{"formula": "rhombohedral K2SrCr2O8", "sg": "R-3m", "case": "neutral V_{Cr}, 26-atom cell", "xc": "DFT-r2SCAN", "remark": "doubtful: the cell's symmetry or starting geometry may have kept it from a lower structure", "mean radial displacement of the defect's first coordination shell (positive outward) [Å]": -0.352, "maximum host-atom displacement Δr_max [Å]": 0.366}
{"formula": "trigonal WTiSi2C4", "sg": "P3m1", "case": "(11-20) slab, 7.9 Å film", "xc": "N12", "DOS within ~0.2 eV of E_F [states/eV per atom]": 0.291}
{"formula": "rocksalt InAs", "sg": "Fm-3m", "case": "Bi_{In}, 1 in 16", "xc": "DFT-PBEsol", "cell length a [Å]": 5.663, "mean distance between the dopant and its 6 nearest neighbours [Å]": 2.897, "ΔV/V (per-atom volumes) [%]": 0.781}
{"formula": "BaMg2O3", "sg": "Immm", "case": "Br substituting for O (6-fold site), 3.7% Br", "xc": "DFT-r2SCAN", "cell length a [Å]": 3.611, "lattice parameter b [Å]": 4.210, "c-axis length [Å]": 10.81, "mean distance between the dopant and its 2 nearest neighbours [Å]": 2.428, "ΔV/V (per-atom volumes) [%]": 3.526}
{"formula": "D019 Ni3In", "case": "Zr_{In}, 1 in 6", "xc": "DFT-r2SCAN", "remark": "doubtful", "net μ_spin per cell [Bohr magnetons]": 3.252}
{"formula": "AgCrP2S6", "sg": "P2/c", "case": "sheet, 2 layers", "xc": "r2SCAN+rVV10", "remark": "not the ground state", "cleaving energy [J/m2]": 0.28}
{"formula": "zincblende ZnPo", "case": "Ga_{Zn}, 1 in 16", "xc": "DFT-r2SCAN", "cell length a [Å]": 6.348, "ΔV/V (per-atom volumes) [%]": 1.124}
{"formula": "ilmenite-type LiNbO3", "sg": "R-3", "case": "Ta_{Nb}, 1 in 8", "xc": "DFT-HSE06", "calculated largest spacing between adjacent energy levels near the Fermi level [eV]": 5.629, "calculated E_LUMO − E_HOMO [eV]": 5.629, "lab value": "undoped LiNbO3 (R3c): band gap 4.19 eV (ultraviolet reflectivity)"}